Computed values

As2Se2S (space group P21) by HSE06+D3 → theoretical Eg 1.44 eV; vs measured: As2Se2S (amorphous): optical gap = 1.62 eV (298 K, glass; edge at 15% transmission, 0.178 cm thick (absorption about 8 cm-1), optical transmission)